Computed values

| crystal | space group | case | method | result |
|---|---|---|---|---|
| SrPdZnSn2 (100) | No. 129 | 9.1 Å slab | r²SCAN | electron work function 3.94 eV |
| YRh2Pt | No. 12 | - | HSE06 | N(E) within ~0.4 eV of EF 0.452 states/eV per atom |